DFT results

- gas-phase ion-pair formation e⁻ + V(NMe2)4 → V(NMe2)3⁻ + NMe2⁺ (rearranged) + e⁻: B2GP-PLYP-D3(BJ)//ωB97X-D3(BJ) (remark: not checked against measurements) thermochemical threshold energy at 0 K 8.60 eV